Ag2CuAl (space group Pmmm) / DFT-r2SCAN / crystal density 8.370 g cm⁻³ / mean nearest-neighbor separation 2.737 Å / unit-cell parameter a 2.909 Å / unit-cell parameter b 3.686 Å / lattice parameter c 5.667 Å / average nearest-neighbor distance at the 12-coordinate Ag site 2.785 Å
In3PBi2 (space group P3m1) / DFT-r2SCAN / crystal density 6.460 g cm⁻³ / mean nearest-neighbor separation 2.739 Å / unit-cell parameter a 4.569 Å / lattice parameter c 11.28 Å / average nearest-neighbor distance at the 4-coordinate Bi site 2.875 Å
Hf2TiN2 (space group R-3m) / DFT-r2SCAN / crystal density 11.08 g cm⁻³ / mean nearest-neighbor separation 2.199 Å / unit-cell parameter a 3.149 Å / lattice parameter c 22.66 Å / average nearest-neighbor distance at the 6-coordinate Ti site 2.177 Å
TiNb2Al2 (space group P4/mbm) / DFT-r2SCAN / crystal density 5.617 g cm⁻³ / mean nearest-neighbor separation 2.608 Å / unit-cell parameter a 7.013 Å / lattice parameter c 3.458 Å / average nearest-neighbor distance at the 6-coordinate Nb site 2.705 Å
B3N2As (space group P3m1) / DFT-r2SCAN / crystal density 4.510 g cm⁻³ / mean nearest-neighbor separation 1.634 Å / unit-cell parameter a 2.849 Å / lattice parameter c 7.089 Å / average nearest-neighbor distance at the 4-coordinate As site 1.934 Å
CuMn2InTe4 (space group I-42m) / DFT-HSE06 / crystal density 5.266 g cm⁻³ / mean nearest-neighbor separation 2.681 Å / unit-cell parameter a 6.303 Å / lattice parameter c 12.68 Å / average nearest-neighbor distance at the 4-coordinate Te site 2.736 Å
CsPbCl3 (space group Cmcm) / DFT-HSE06 / crystal density 4.218 g cm⁻³ / mean nearest-neighbor separation 3.023 Å / unit-cell parameter a 4.367 Å / unit-cell parameter b 14.73 Å / lattice parameter c 10.93 Å / average distance from Cl to its 2 nearest neighbors 2.919 Å; vs experimental value: CsPbCl3 (cubic perovskite, Pm-3m): density 4.168 g/cm³ (323 K, X-ray)
Ra2ErMoO6 (space group Fm-3m) / DFT-PBEsol / crystal density 9.063 g cm⁻³ / mean nearest-neighbor separation 2.191 Å / unit-cell parameter a 8.409 Å / average nearest-neighbor distance at the 6-coordinate Er site 2.245 Å